Formula; Symmetry; System; Method; Remark; Result
orthorhombic Y3Ru2Al9; Immm; neutral Y-site vacancy (17-fold site), 42 atoms per supercell; optB86b-vdW; -; density of states within about 0.4 eV of the Fermi level 0.479 states/eV per atom
triclinic HfTi2O6; P1; neutral Li interstitial, 36 atoms per supercell; hybrid DFT (HSE06); -; largest shift of a host atom 0.214 Å
tetragonal LaRhAgGa2; P4/nmm; (100)-oriented surface, thickness t = 8.6 Å; DFT (r2SCAN); -; work function 3.83 eV
TiRe2S3Se3; Cm; -; HSE06+D3(BJ); doubtful: it includes the strain energy of another functional's geometry; formation energy -0.84 eV/atom
MnRh6Cd4In; Amm2; -; DFT (r2SCAN); -; "density 10.66 g/cm³; mean distance to the nearest neighbour 2.723 Å; lattice constant a 6.365 Å; lattice constant b 4.488 Å; lattice constant c 13.49 Å; mean distance from In to its 8 nearest neighbours 2.768 Å"
AuCu3; Pmmm; (110) surface, 4.3 Å film; DFT (r2SCAN); -; "mean distance to the nearest neighbour 2.526 Å; distance between the film's outermost nuclei 2.456 Å; shortest distance between two atoms 2.486 Å"
Ga3Al2As3PSb; C2; -; TASK; -; calculated band gap 1.61 eV
cubic Ba2NiSbO6; Fm-3m; -; DFT (r2SCAN); -; "lattice constant a 8.024 Å; density 7.087 g/cm³; mean distance to the nearest neighbour 2.166 Å; mean distance from Ba to its 12 nearest neighbours 2.837 Å"
trigonal PdNi5; P-3m1; (10-10)-oriented surface, thickness t = 11.0 Å; MACE-MPA-0 (machine-learned potential); -; surface energy 2.23 J/m2
triclinic Ni2Cu13; P-1; neutral C interstitial, supercell of 30 atoms, under copper-rich conditions; hybrid DFT (HSE06); doubtful: it includes the strain energy of another functional's geometry; formation energy 2.70 eV
CaRu2GeAs; I4mm; (100) surface, 8.4 Å film; DFT (LDA); -; calculated band gap 0.00 eV
orthorhombic Sr2OTe; Cmcm; (100)-oriented surface, thickness t = 10.6 Å; DFT (PBEsol); -; surface energy 0.71 J/m2